O dangling bond (backed by one Si) with added CH3 near the interface of SiO2 on the polar faces of 4H-SiC, 3.3 Å into the amorphous SiO2 from interface 1, the Si face, (0001), of 4H-SiC against SiO2 / DFT (r2SCAN) (remark: one site in one model; a metastable level in HSE06; a lower structure may be missing; the carrier is trapped on other atoms nearby; the same calculation in HSE06 missed its lab check) / (+2/+1) charge transition level above the VBM of 4H-SiC 0.66 eV